Simulation summary

HSE06 ΔSCF on r2SCAN+rVV10 geometries predicts that a surface O atom (bonded to H and Si, and to Hf of the adsorbate; level with the adsorbate-free surface's top heavy atom) beside the adsorbed product of the step O-Hf(NEtMe)3* + H → O-Hf(NEtMe)2(NMeCHMe)* + H2 (earlier: Hf(NEtMe)4 binds at O-H and loses NEtMe as HNEtMe) on SiO2(101) (α-cristobalite, single SiOH: 4.9 nm⁻²) (surface coverage 0.61 nm⁻²) (remark: its lab check passed, but had no case like this; the product may have lower forms; less sure, as electrons probably drifted into a level that the hole pulls down) has a binding energy E_b of the oxygen 1s level with respect to the vacuum level of the surface without adsorbates (calibrated to one measured line) of 538.97 eV and a ΔE_B(O 1s) relative to the substrate line of 1.02 eV.
r2SCAN ΔSCF on r2SCAN+rVV10 geometries predicts that an O atom (bonded to C and Hf, and to Al of the surface; O-C 1.42 Å, O-Hf 2.23 Å, O-surface Al 1.78 Å) of intact adsorbed Hf(OMe)4 on amorphous Al2O3 surface at a coverage of 7.2 OH per nm² (surface coverage 0.90 nm⁻²) (remark: its lab check passed, but had no case like this; one small patch, and a learned potential made the glass; the surface is metastable, as it has a lower form; partly dissociated, with a bond stretched by over 18%; a bond of the surface opens) has a binding energy E_b of the oxygen 1s level with respect to the vacuum level of the surface without adsorbates (calibrated to one measured line) of 537.10 eV, a ΔE_B(O 1s) relative to the substrate line of 1.07 eV, an initial-state contribution to the O 1s core-level shift relative to the substrate peak of 0.80 eV and a final-state contribution to the O 1s core-level shift relative to the substrate peak of 0.27 eV.